DFT results

According to LAK on r2SCAN geometries, an In atom (bonded to 5 O; 3.56 Å from the defect) at an O vacancy holding two H (charge 0; as two H on metals; the missing O was bonded to 4 Ga; nearest metals Ga at 1.6 Å, Ga at 2.1 Å, Ga at 2.3 Å, Ga at 2.3 Å and Ga at 3.2 Å) in amorphous oxide of In and Ga in the atomic ratio 1:2 (remark: such values missed their lab check, which had only other elements; a learned potential made the glass) has a C_Q (e²qQ/h) of ¹¹⁵In of -264 MHz.
According to rev-vdW-DF2//r2SCAN+rVV10, the etch step Cl2(g) → 2 Cl (each on 1 Ti) (Cl2 breaking its Cl-Cl bond) on bare C54-TiSi2(001) (cell area 1.57 nm²) (remark: not checked against measurements; the surface is metastable, as it has a lower form) has a reaction energy from the separated reactants to the product of -5.64 eV.
At the a collision-limit estimate on r2SCAN-D4//PBE0-D3(BJ) level, the gas-phase reaction SiF3(NiPr2) → SiF3 + NiPr2 (remark: not checked against measurements) shows a log₁₀ of the upper-bound high-pressure-limit rate coefficient in s⁻¹ at 200 °C of -24.6, a log₁₀ of the upper-bound high-pressure-limit rate coefficient in s⁻¹ at 300 °C of -16.9 and a log₁₀ of the upper-bound high-pressure-limit rate coefficient in s⁻¹ at 400 °C of -11.4.
According to transition-state theory on optB88-vdW//r2SCAN+rVV10, the reaction O-H* + Si(nPr)Cl3 → O-Si(nPr)Cl2* + HCl (Si(nPr)Cl3 = trichloro(propyl)silane) on amorphous Al2O3 surface bearing 7.2 OH groups per nm² (surface cell area 1.11 nm², p = 10 Pa) (remark: r2SCAN+rVV10 missed its lab check on sticking probabilities; one patch of a glass that a learned potential made; other bonds change too; the slab has a lower form) has a base-10 logarithm of the reverse rate coefficient in s⁻¹ at 250 °C of 3.9 and a decadic logarithm of the reaction probability per incident molecule at 250 °C of -0.1.
According to PBEsol, a germanium substitutional on indium in zinc-blende InAs (defect charge of +1) has a d(Ge–As) for the 4 closest As atoms of 2.50 Å.
According to rev-vdW-DF2, the dissociation step *CFCO → *CF + *CO on the (0001) facet of Ru (remark: this method missed its lab check) has an activation energy from the adsorbed reactant of 0.25 eV.
According to harmonic transition-state theory on RPBE//rev-vdW-DF2, Rh(CH2CHCH2)3* + H* → Rh(CH2CHCH2)2* + CH3CHCH2* on RhAl(110) (Al/Rh termination) (remark: the saddle is only one stage's, and another may be higher; DFT didn't follow the whole path) has a log₁₀(k1/s⁻¹), forward step, per site with θ = 1 for each adsorbed reactant, T = 200 °C of 8.7, a log₁₀(k1/s⁻¹), forward step, per site with θ = 1 for each adsorbed reactant, T = 300 °C of 9.6, a log₁₀(k1/s⁻¹), forward step, per site with θ = 1 for each adsorbed reactant, T = 400 °C of 10.2 and a log10 of the site-normalized backward rate constant in s⁻¹ at unit coverages, 300 °C of -3.2.
According to rev-vdW-DF2 with HSE06 band edges, Se on Si's site in beta-MoSi2 in P6222 (with the pure elements as reservoirs) (remark: an unsure finite-size correction; not checked against measurements) has a defect formation energy with EF halfway between the VBM and CBM of 2.93 eV and a thermodynamically stable charge state at EF = E_VBM + Eg/2 of 0.00 e.
According to LAK on r2SCAN geometries, an O atom (bonded to 2 Ga and 2 Zn; 3.50 Å from the defect) at an O vacancy (charge +2; the missing O was bonded to 1 In, 2 Ga and 1 Zn; nearest metals Ga at 2.2 Å, Ga at 2.2 Å, In at 2.3 Å, Zn at 2.7 Å and In at 3.3 Å) in InGaZnO4 in the amorphous phase (remark: such values missed their lab check; a learned potential made the glass) has a C_Q (e²qQ/h) of ¹⁷O of 3.44 MHz.
At the LAK on r2SCAN geometries level, an O atom (bonded to 2 In and 2 Zn at 1.99 to 2.24 Å) in amorphous In-Ga-Zn oxide (In:Ga:Zn = 1:3:2) (defect-free, quenched sample 5) (remark: such values missed their lab check; a learned potential made the glass) shows a C_Q (e²qQ/h) of ¹⁷O of 1.81 MHz.
According to rev-vdW-DF2, the band of the rock of GeH3 bonded to Ge (2 modes per cell) at the reacting site before the step GeH3* → GeH* + H2(g) (at the two atoms of one dimer (Ge-GeH3 and Ge-H)) on Ge(001)-2×1 with all other surface sites capped by H (simulation cell of 2.6 nm²) has a harmonic freq. (intensity-weighted avg.) of 431 1/cm.
At the HSE06 ΔSCF on r2SCAN geometries level, a defect pair of zinc at a substitutional site and the oxygen interstitial in diamond cubic Si in Fd-3m (charge 0, atom: Zn with 1 O at 2.05 Å and 2 Si at 2.27 Å, part of the defect) (remark: such values missed their lab check, which had only other elements; one k-point can split like atoms by about 0.3 eV) shows a Zn 2p core-level binding energy shift relative to substitutional Zn on the Si site in charge state -2 of 1.66 eV.
At the rev-vdW-DF2 level, surface-bound CH2C(CH)C(CH2)CH2 on aluminum-terminated RuAl(100) (remark: this method missed its lab check) shows a formation energy referenced to gas-phase CH4 and H2 of 5.87 eV.
At the CCSD(T)//ωB97X-D3(BJ) level, the gas-phase dissociative ionization e⁻ + TiF3(NH2) → TiF2(NH2) + F⁺ + 2 e⁻ (remark: not checked against measurements) shows a reaction threshold energy from thermochemistry at 0 K of 23.16 eV.
According to ωB97M-V//ωB97X-D3(BJ), gas-phase abstraction from SiBr4 by atomic hydrogen to form SiBr3 and HBr has a reaction enthalpy ΔHr (298 K) of 9.6 kJ mol⁻¹, a Gibbs free energy change for the reaction at 100 °C and 1 bar of -14.0 kJ mol⁻¹, a Gibbs free energy change for the reaction at 200 °C and 1 bar of -20.3 kJ mol⁻¹, a Gibbs free energy change for the reaction at 300 °C and 1 bar of -26.3 kJ mol⁻¹ and a Gibbs free energy change for the reaction at 400 °C and 1 bar of -32.2 kJ mol⁻¹.
According to B3LYP-D4/C-PCM, the OH⁻-induced cleavage in water of the Si-Cl bond of Si(OSiH3)(OH)2-Cl (a model cluster for SiO2 containing Cl residues) (3 additional explicit water molecules, 1 M etchant, direct pathway without adduct formation) (remark: this method missed its lab check) has a free-energy increase ΔG at 25 °C between the two states identified by ωB97M-V as setting the barrier of 59.2 kJ mol⁻¹.
According to PBEsol on HSE06 geometries, B on Si's site next to C on Si's site in α-quartz SiO2 in P3221 (charge 0, spin 1/2, about C1 symmetry, nucleus: Si with 4 O at 1.60 to 1.66 Å, 1.66 Å from the atom with the most spin) has a net unpaired spin inside the atomic Voronoi polyhedron of -0.002 electrons.
At the r2SCAN-D4//ωB97X-D3(BJ) level, the capture of a free electron by vapor-phase Ir(CO)3 with dissociation to Ir(CO)2⁻ + CO (remark: not checked against measurements) shows a reaction threshold energy from thermochemistry at 0 K of -0.44 eV.
At the unimolecular rate theory on CCSD(T)//PBE0-D3(BJ) level, gaseous Al(iPr-amd)(CH3)2 (10 Pa in 100 Pa of N2, iPr-amd: N,N'-diisopropylacetamidinate) (remark: the same calculation in ωB97M-V missed its lab check on main-group rates) shows a log10(k_max / s⁻¹) for total one-step unimolecular decomposition at 100 °C, with k_max an upper bound of -22.1, a log10(k_max / s⁻¹) for total one-step unimolecular decomposition at 200 °C, with k_max an upper bound of -14.5, a log10(k_max / s⁻¹) for total one-step unimolecular decomposition at 300 °C, with k_max an upper bound of -9.5, a log10(k_max / s⁻¹) for total one-step unimolecular decomposition at 400 °C, with k_max an upper bound of -5.5 and a lower-limit temperature for total one-step unimolecular decomposition at 0.01 s⁻¹ of 510 °C.
According to DLPNO-CCSD(T)/CBS//B3LYP-D4 plus ωB97M-V/SMD solvation, the wet-etch step in which HF in water breaks the B-O bond of the B2O3 cluster model B(OH)2-OB(OH)2 (plus 3 explicit H2O, etchant conc. 1 M, proceeding associatively on a path other than the lowest found) (remark: this method missed its lab check) has an overall free-energy barrier ΔG‡ (25 °C, largest climb from the reactants or any earlier minimum) of 65.4 kJ mol⁻¹.
At the harmonic transition-state theory on r2SCAN+rVV10//rev-vdW-DF2 level, the reaction CHCCHCO* → CHCCH* + CO* on Rh(111) (remark: the same calculation in rev-vdW-DF2 missed its lab check on barriers; the slab's lower magnetic state isn't used) shows a log10 of the forward rate constant in s⁻¹ at 200 °C of 6.3, a log10 of the forward rate constant in s⁻¹ at 300 °C of 7.7, a log10 of the forward rate constant in s⁻¹ at 400 °C of 8.6, a log10 of the site-normalized backward rate constant in s⁻¹ at unit coverages, 300 °C of -0.4 and a log10 of the reaction probability per gas-surface collision at 300 °C of 0.0.
At the r2SCAN+rVV10 level, a free-standing (101) film of 6 cation layers cut from rutile (P42/mnm) TiO2 (2×1 cell, with 5 H2O taken up on each face per 50 Å² cell) (remark: not checked against measurements; some molecules are loosely bound and turn easily; sensitive to the arrangement of H; the k-mesh can miss a band edge) shows an ionization energy (IE) on the side with the higher vacuum energy of 6.22 eV, an ionisation energy on the lower-vacuum-level side of 5.95 eV, an electron affinity Eea of the termination with the higher vacuum energy of 3.83 eV, a χ (surface with lower E_vac) of 3.56 eV and a calculated electronic band gap (counting any surface states) of 2.39 eV.
At the r2SCAN + a Boltzmann-Landauer line model level, a polycrystalline NiSi (MnP structure) interconnect line with a 1 nm insulating liner (trench twice as deep as wide, 295 K, diffuse walls, grain length a third of the conductor's width) (remark: not checked against measurements; some of the line model's inputs missed their lab checks; the grain boundaries' resistance may not be converged; the grain boundaries' resistance may depend on the cell) shows a unit-length resistance of the line at a trench width of 12 nm of 3580 Ω/μm.
At the r2SCAN molecular dynamics level, the recoil ejection of Hf from the surface of fluorinated monoclinic HfO2(001), with 7.6 bridging F per nm² (kick along the outward normal to the Hf atom, which has 4 Hf-O and 2 Hf-F bonds to the surface and lies 1.13 Å below the highest atom, 1.06 nm² cell at 0 K, one trajectory after a recoil of 17.35 eV) (remark: may be off, as the trajectory didn't conserve energy well) shows a sphere-integrated magnetic moment on the Hf after 138.08 fs of 0.00 μB, a sphere-integrated magnetic moment on the Hf after 181.38 fs of 0.00 μB, a sphere-integrated magnetic moment on the Hf after 225.27 fs of 0.00 μB, a sphere-integrated magnetic moment on the Hf after 278.78 fs of 0.00 μB, a sphere-integrated magnetic moment on the Hf after 330.17 fs of 0.00 μB and a sphere-integrated magnetic moment on the Hf after 371.67 fs of 0.00 μB.
According to LDA, a 3-layer stack of α-In2Se3 (fourfold side down) in AbBcA BaAcB AbBcA stacking (stacking sequence read from the bottom up, capital letters denote anions) (remark: not checked against measurements; rough, as the gap is nearly or fully closed) has a difference in mean electrostatic potential at the atomic sites (layer 2 minus layer 1, counted from the bottom) of -690.6 mV and a difference in mean electrostatic potential at the atomic sites (layer 3 minus layer 2, counted from the bottom) of -653.5 mV.
According to LDA, Pca2₁ ZrO2 with 6.25% Fe on cation sites, compensated by vacancies on 1.56% of O sites (cell and ions relaxed to zero stress, single Zr30Fe2O63 SQS cell, single-domain state, 1 along the long axis, 3 along P measured from the fluorite phase) (remark: not checked against measurements) has a C11 of 367 GPa, a C22 of 382 GPa, a C33 of 380 GPa, a C23 of 136 GPa, a C13 of 124 GPa and a C12 of 158 GPa.
According to vdW-DF2, TiCl4 on clean Ni(111) (non-dissociative adsorption, θ = 1.20 nm⁻²) (remark: at best metastable, as a reacted form is lower in r2SCAN+rVV10) has a shortest Ti(adsorbate)-Ni(surface) bond length of 2.21 Å.
At the r2SCAN+rVV10//rev-vdW-DF2 level, IrCl(CO)3* → IrCl(CO)2* + CO* on Si-terminated IrSi(011) (lattice parameters b < a < c) (remark: the same calculation in rev-vdW-DF2 missed its lab check; it probably has a faster way to split) shows an activation energy from the adsorbed reactant of 0.02 eV and an apparent activation energy relative to the gas-phase reactant of -3.42 eV.
At the r²SCAN level, off-center O on Ni's site in Ni2Si in Pnma (the 4c Ni site whose nearest neighbor is Si at 2.29 Å) (remark: another form has nearly the same energy) shows a relaxation volume in a 192-site supercell of 3.4 Å^3, a distance from the point-defect atom to the closest silicon atom of 1.68 Å, an off-center displacement of the O defect atom of 1.03 Å and a net atomic charge of the O defect atom from Bader analysis of -1.61 e.
According to r2SCAN-D4//ωB97X-D3(BJ), the gas-phase ion-pair formation e⁻ + Zr(MeCp)Me(OMe) → ZrMe(OMe)⁺ + MeCp⁻ + e⁻ (remark: not checked against measurements) has a reaction threshold energy from thermochemistry at 0 K of 8.74 eV.
According to LDA on r2SCAN+rVV10 geometries, a shorted capacitor of polar (Pca21) HfO2 (001) between Mo(110) electrodes (8 cation planes thick, bcc Mo strained to fit the film, abrupt single-domain model, polarization counted from cubic fluorite) (remark: the same calculation in HSE06 missed its lab check) has an electron SBH at the interface on the tail side of the polarization vector of 1.66 eV, a Φn (P pointing toward the interface) of 1.87 eV, a hole SBH at the interface on the tail side of the polarization vector of 2.66 eV and a p-type Schottky barrier with polarisation pointing towards the interface of 2.44 eV.
According to r2SCAN-D4//ωB97X-D3(BJ), the gas-phase ion-pair formation e⁻ + EtSH → CH2SH⁺ + CH3⁻ + e⁻ (parent molecule: ethanethiol) (remark: not checked against measurements) has a reaction threshold energy from thermochemistry at 0 K of 11.03 eV.